Simulation summary

With DFT (PBEsol), we obtain for the (001) orthorhombic lithium magnesium nitride surface (7.5 Å film) an average nearest-neighbour interatomic distance of 1.980 Å, a separation of the film's two opposite outermost atomic planes of 6.767 Å and a minimum interatomic distance of 1.831 Å. With PBE+D3(BJ), we obtain for a two-dimensional structure of 2H-stannic sulfide (P-3m1, trigonal) (3 layers) an average nearest-neighbour interatomic distance of 2.586 Å, an out-of-plane distance between the outermost atoms of 14.61 Å and an average spacing between adjacent layers of 5.822 Å. Calculations on a (010)-oriented film of IrTiSi2 (about 9 Å thick (on the ordered crystal's own axes), with Al for the outermost Si) with DFT (PBEsol) yield an average nearest-neighbour interatomic distance of 2.402 Å, an out-of-plane distance between the outermost atoms of 9.116 Å and a shortest interatomic distance between a substituted site and the remainder of the film of 2.500 Å. Calculations on the (110) Al2PAs surface (Pmn21, orthorhombic) (10.2 Å film) with r2SCAN meta-GGA yield an average nearest-neighbour interatomic distance of 2.349 Å, a separation of the film's two opposite outermost atomic planes of 8.524 Å and a minimum interatomic distance of 2.246 Å. Calculations on the (10-10) surface of wurtzite InSb (P63mc) (15.9 Å film) with DFT (PBEsol) yield an average nearest-neighbour interatomic distance of 2.803 Å, a separation of the film's two opposite outermost atomic planes of 13.90 Å and a minimum interatomic distance of 2.750 Å. Calculations on the (001) Sn4Ni3 surface (C2/m, monoclinic) (5.0 Å film) with DFT (PBEsol) yield an average nearest-neighbour interatomic distance of 2.524 Å, a separation of the film's two opposite outermost atomic planes of 2.972 Å and a minimum interatomic distance of 2.501 Å. With PBE+D3(BJ), we obtain for a two-dimensional structure of Ga2AlLi3S6 (C2, monoclinic) (3 layers) an average nearest-neighbour interatomic distance of 2.325 Å, an out-of-plane distance between the outermost atoms of 12.60 Å and an average spacing between adjacent layers of 4.973 Å. Calculations on the (0001) Hg3Li surface (P63/mmc, hexagonal) (9.6 Å film) with r2SCAN meta-GGA (remark: doubtful) yield an average nearest-neighbour interatomic distance of 2.994 Å and a minimum interatomic distance of 2.892 Å. Calculations on the (100) NbTiSi4 surface (Pmma, orthorhombic) (7.1 Å film) with DFT (PBEsol) yield an average nearest-neighbour interatomic distance of 2.463 Å, a separation of the film's two opposite outermost atomic planes of 5.655 Å and a minimum interatomic distance of 2.361 Å. Calculations on a two-dimensional structure of Sc2SeTe2 (R-3m, rhombohedral) (3 layers) with PBE+D3(BJ) yield an average nearest-neighbour interatomic distance of 2.818 Å, an out-of-plane distance between the outermost atoms of 26.13 Å and an average spacing between adjacent layers of 9.720 Å. Calculations on the (010) HgCd2MgSe4 surface (Cm, monoclinic) (4.3 Å film) with DFT (PBEsol) yield an average nearest-neighbour interatomic distance of 2.545 Å, a separation of the film's two opposite outermost atomic planes of 2.707 Å and a minimum interatomic distance of 2.510 Å. With DFT (PBEsol), we obtain for the (100) RuAsN surface (Pmn21, orthorhombic) (7.1 Å film) an average nearest-neighbour interatomic distance of 1.938 Å, a separation of the film's two opposite outermost atomic planes of 5.911 Å and a minimum interatomic distance of 1.883 Å. With r2SCAN meta-GGA, we obtain for the (0001) Cd3Sc surface (P63/mmc, hexagonal) (4.8 Å film) an average nearest-neighbour interatomic distance of 2.969 Å, a separation of the film's two opposite outermost atomic planes of 2.896 Å and a minimum interatomic distance of 2.969 Å. With DFT (PBEsol), we obtain for a (10-10)-oriented film of niobium(III) nitride (about 10 Å thick, with Mo for the outermost Nb) an average nearest-neighbour interatomic distance of 2.145 Å, an out-of-plane distance between the outermost atoms of 8.838 Å and a shortest interatomic distance between a substituted site and the remainder of the film of 2.100 Å. Calculations on the (10-10) titanium(II) selenide surface (P63/mmc, hexagonal) (8.7 Å film) with DFT (PBEsol) yield an average nearest-neighbour interatomic distance of 2.484 Å, a separation of the film's two opposite outermost atomic planes of 7.792 Å and a minimum interatomic distance of 2.417 Å. Calculations on the (010) CoFeB surface (Pbcm, orthorhombic) (5.0 Å film) with DFT (PBE) yield an average nearest-neighbour interatomic distance of 1.973 Å, a separation of the film's two opposite outermost atomic planes of 4.052 Å and a minimum interatomic distance of 1.809 Å. With DFT (PBEsol), we obtain for the (10-10) Al2CuIr surface (P63mc, hexagonal) (3.6 Å film) an average nearest-neighbour interatomic distance of 2.417 Å, a separation of the film's two opposite outermost atomic planes of 2.579 Å and a minimum interatomic distance of 2.376 Å. With DFT (PBE), we obtain for the (100) Ni2CoSi6 surface (Immm, orthorhombic) (5.7 Å film) an average nearest-neighbour interatomic distance of 2.318 Å, a separation of the film's two opposite outermost atomic planes of 3.882 Å and a minimum interatomic distance of 2.283 Å. Calculations on a two-dimensional structure of WMo2S3Te3 with DFT (PBE) yield an average nearest-neighbour interatomic distance of 2.527 Å, an out-of-plane distance between the outermost atoms of 3.380 Å, a unit-cell parameter a of 5.833 Å, an average distance between Mo and its 6 nearest neighbours of 2.582 Å and an average distance between W and its 6 nearest neighbours of 2.580 Å. Calculations on the (100) Al2InAs3 surface (I-4m2, tetragonal) (6.2 Å film) with DFT (PBEsol) yield an average nearest-neighbour interatomic distance of 2.493 Å, a separation of the film's two opposite outermost atomic planes of 4.737 Å and a minimum interatomic distance of 2.452 Å. Calculations on the (110) NbTiC2 surface (P4/mmm, tetragonal) (11.0 Å film) with DFT (PBEsol) yield an average nearest-neighbour interatomic distance of 2.122 Å, a separation of the film's two opposite outermost atomic planes of 8.857 Å and a minimum interatomic distance of 2.049 Å. Calculations on the (101) surface of Ta2Si (I4/mcm) (7.9 Å film) with DFT (PBE) yield an average nearest-neighbour interatomic distance of 2.585 Å, a separation of the film's two opposite outermost atomic planes of 6.290 Å and a minimum interatomic distance of 2.500 Å. Calculations on the (11-20) surface of CaMn2P2 (P-3m1) (5.6 Å film) with DFT (PBEsol) yield an average nearest-neighbour interatomic distance of 2.338 Å, a separation of the film's two opposite outermost atomic planes of 3.923 Å and a minimum interatomic distance of 2.196 Å. With DFT (PBEsol), we obtain for a (110)-oriented film of gallium monophosphide (about 10 Å thick, with N for the outermost P) an average nearest-neighbour interatomic distance of 2.129 Å, an out-of-plane distance between the outermost atoms of 6.739 Å and a shortest interatomic distance between a substituted site and the remainder of the film of 1.921 Å. Calculations on a (001)-oriented film of ZnMg2O3 (about 9 Å thick ({110} on the underlying cubic axes), with Cd for the outermost Mg) with DFT (PBE) yield an average nearest-neighbour interatomic distance of 2.126 Å, an out-of-plane distance between the outermost atoms of 8.001 Å and a shortest interatomic distance between a substituted site and the remainder of the film of 2.146 Å. With DFT (PBE), we obtain for the (100) Al5P4As surface (I-4, tetragonal) (4.4 Å film) an average nearest-neighbour interatomic distance of 2.306 Å, a separation of the film's two opposite outermost atomic planes of 3.556 Å and a minimum interatomic distance of 2.244 Å. With DFT (PBE), we obtain for the (100) ZnMgO2 surface (Pmmn, orthorhombic) (7.6 Å film) an average nearest-neighbour interatomic distance of 2.060 Å, a separation of the film's two opposite outermost atomic planes of 6.100 Å and a minimum interatomic distance of 2.003 Å. Calculations on the (010) Fe2SbAsS2 surface (P-1, triclinic) (5.4 Å film) with DFT (PBEsol) (remark: doubtful) yield an average nearest-neighbour interatomic distance of 2.247 Å, a separation of the film's two opposite outermost atomic planes of 4.016 Å and a minimum interatomic distance of 2.134 Å. Calculations on the (11-20) Sn2SbCl surface (R-3m, rhombohedral) (9.0 Å film) with DFT (PBE) yield an average nearest-neighbour interatomic distance of 2.871 Å, a separation of the film's two opposite outermost atomic planes of 7.265 Å and a minimum interatomic distance of 2.779 Å. Calculations on the (010) SnGaCa2 surface (Amm2, orthorhombic) (4.5 Å film) with DFT (PBEsol) yield an average nearest-neighbour interatomic distance of 2.834 Å, a separation of the film's two opposite outermost atomic planes of 3.579 Å and a minimum interatomic distance of 2.665 Å. Calculations on the (001) scheelite-type zirconium orthogermanate surface (10.5 Å film) with r2SCAN meta-GGA yield an average nearest-neighbour interatomic distance of 1.832 Å, a separation of the film's two opposite outermost atomic planes of 9.725 Å and a minimum interatomic distance of 1.774 Å. Calculations on the (110) NbTa2C2Si surface (I4mm, tetragonal) (6.6 Å film) with DFT (PBE) yield an average nearest-neighbour interatomic distance of 2.194 Å, a separation of the film's two opposite outermost atomic planes of 5.749 Å and a minimum interatomic distance of 2.073 Å.